| Formula | Symmetry | Case | Theory | Mean separation ⟨d⟩ between cadmium and its 4 closest neighbors [Å] | Mean separation ⟨d⟩ between zinc and its 4 closest neighbors [Å] |
|---|---|---|---|---|---|
| ordered Zn<sub>0.25</sub>Cd<sub>0.25</sub>Hg<sub>0.5</sub>S | Pm, monoclinic | (1,1) superlattice | PBEsol | 2.516 | 2.358 |